Calculated properties

gas-phase conversion of BHCl2 to BH2Cl via protonolysis by H2 with release of HCl by PBE0-D3(BJ)//ωB97X-D3(BJ) (remark: the same calculation in ωB97M-V missed its lab check on activation energies) => singlet TS enthalpy relative to isolated reactants (T = 298 K) 123.0 kJ mol⁻¹
gas-phase conversion of CrO2Cl2 to CrO2(OOH)Cl via protonolysis by H2O2 with release of HCl by PBE0-D3(BJ)//ωB97X-D3(BJ) (remark: the same calculation in ωB97M-V missed its lab check on activation energies) => singlet TS enthalpy relative to isolated reactants (T = 298 K) 66.5 kJ mol⁻¹
abstraction Ta(CH3)3Cl2(g) + H(g) → Ta(CH2)(CH3)2Cl2(g) + H2(g) by r2SCAN-D4//ωB97X-D3(BJ) (remark: the same calculation in ωB97M-V missed its lab check on activation energies) => 298 K activation enthalpy for the doublet channel measured from the separated-reactant asymptote 0.1 kJ mol⁻¹
gas-phase conversion of MoCl2F4 to MoCl3F3 via protonolysis by HCl with release of HF by ωB97M-V//ωB97X-D3(BJ) (remark: this method missed its lab check on activation energies) => singlet TS enthalpy relative to isolated reactants (T = 298 K) 81.4 kJ mol⁻¹
abstraction Nb(CH3)3Cl2(g) + Cl(g) → Nb(CH2)(CH3)2Cl2(g) + HCl(g) by ωB97M-V//ωB97X-D3(BJ) (remark: this method missed its lab check on activation energies) => 298 K activation enthalpy for the doublet channel measured from the separated-reactant asymptote -15.2 kJ mol⁻¹
the gas-phase ligand exchange Ti(N(CH3)2)3Cp + Si2H6 → TiH(N(CH3)2)2Cp + CH3N(CH3)SiH2SiH3 by PBE0-D3(BJ)//ωB97X-D3(BJ) (remark: not checked against measurements) => singlet TS enthalpy relative to isolated reactants (T = 298 K) 45.4 kJ mol⁻¹
gas-phase reaction MoCp2 + cyclo[NHSiH2NHSiH2] → MoH(cyclo[NSiH2NHSiH2])Cp2, second reactant: a molecular model of a silazane ring of two Si; surface modeled: silicon nitride by PW6B95-D3(BJ)//ωB97X-D3(BJ) (remark: not checked against measurements; a structure keeps a stray imaginary mode) => Δ‡H at 298 K (triplet PES, referenced to separated reactants) 125.6 kJ mol⁻¹
gas-phase oxidative addition Ir(MeCp) + H2S → IrH(MeCp)(SH) by ωB97M-V//ωB97X-D3(BJ) (remark: this method missed its lab check on activation energies; strong spin-orbit coupling is left out) => singlet TS enthalpy relative to isolated reactants (T = 298 K) -121.3 kJ mol⁻¹